Simulation summary

With HSE06, we obtain for CsRbO2Cl in Cm (remark: doubtful: the average over energy may be far from the value at the Fermi level itself, and can even change the other way) a DOS within ~0.4 eV of E_F of 0.542 states/eV per atom. With PBEsol+SOC, we obtain for RuFeCaBa3O9 in P3m1, trigonal a DOS within ~0.4 eV of E_F of 0.390 states/eV per atom, a largest atomic spin magnetic moment of 2.103 μ_B and a highest atom-resolved orbital moment m_L in absolute value of 0.064 μ_B.